Computed values

1. polar orthorhombic (Pca21) HfO2 with Y on 12.5% of the cation sites, Si on 6.25% of the cation sites and compensating vacancies on 3.12% of the O sites, stress-free, one quasi-random Hf26Y4Si2O62 cell, uniform polarization reversal through the tetragonal structure: HSE06 on r2SCAN+rVV10 geometries (remark: not checked against measurements; the polar phase is strongly distorted; the tetragonal structure is distorted; the reversed state isn't stable) Eb to reach the tetragonal phase 9.2 meV per formula unit
2. polar orthorhombic (Pca21) HfO2 with N on 9.38% of the anion sites and compensating vacancies on 4.69% of the O sites, stress-free, Hf32O55N6 cell, uniform polarization reversal through the tetragonal structure: r2SCAN+rVV10 (remark: not checked against measurements; the reversed state isn't stable) Eb to reach the tetragonal phase 19.7 meV per formula unit